Computed values

At the DFT-r2SCAN level, tetragonal MoPd3Pt4 [I4/mmm] shows an electronic DOS at the Fermi energy of 0.85 per eV per atom.
At the DFT-r2SCAN level, tetragonal Hf3VFe4 [P4/mmm] shows a net spin moment of 0.28 μB per atom.
At the DFT-r2SCAN level, rhombohedral BaAu6Al [R-3m] shows an E_form of -0.45 eV atom⁻¹.
According to DFT-r2SCAN, tetragonal Ru3Ir5 [I-4m2] has an avg. Im ε_inter for λ from 800 to 2500 nm of 52.
At the DFT-r2SCAN level, orthorhombic MoMnNi2P4 [Pmm2] shows a K0 of 164 GPa.
According to DFT-r2SCAN, tetragonal ScNi2Si3 [I4/mmm] has an occupation n_3d per Sc atom of 1.9, an EF-referenced center of mass of the occupied Sc 3d partial DOS of -2.24 eV, an occupation n_3d per Ni atom of 8.9, an EF-referenced center of mass of the occupied Ni 3d partial DOS of -2.77 eV, an occupation n_3p per Si atom of 3.0 and an EF-referenced center of mass of the occupied Si 3p partial DOS of -3.97 eV.
At the DFT-r2SCAN level, orthorhombic Cu2ZnSiTe2Se2 [Fmm2] shows a hole effective mass along [100] of 0.18 m_0, a mh* (∥ c) of 0.72 m_0 and a b-axis hole mass mh,b of 5.6 m_0.
According to DFT-r2SCAN, tetragonal Ti2MoAl [P4/mmm] has an unsigned quadrupole coupling constant (QCC) of Mo of 3.19 MHz, a max. NQR freq. (Mo) of 0.958 MHz, a Vzz(Al) of -1.59 ×10²¹ V/m², a η of the EFG at Al of 0.00, an unsigned quadrupole coupling constant (QCC) of Al of 5.65 MHz and a max. NQR freq. (Al) of 1.70 MHz.